Simulation summary

r²SCAN+rVV10 gives tetragonal (P42/nmc) ZrO2 with Tb on 12.5% of the cation sites and compensating vacancies on 3.12% of the O sites (stress-free, one quasi-random Zr28Tb4O62 cell) (remark: not checked against measurements) a Hill bulk modulus of 187 GPa and a Hill shear modulus of 53 GPa.
HSE gives a pair made of an Y-on-Al substitution and the O self-interstitial in α-aluminum(III) oxide (charge +1, spin 1/2, about C1 symmetry, nucleus: Al with 6 O at 1.77 to 1.96 Å, 1.79 Å from the atom with the most spin) a quadrupole coupling eQVzz/h of ²⁷Al of -9.47 MHz, a field-gradient asymmetry η of 0.28, a net spin on the atom (in its Voronoi cell) of -0.004 electrons, a net s spin on the atom (in its PAW sphere) of -0.002 electrons and a net p spin on the atom (in its PAW sphere) of -0.003 electrons.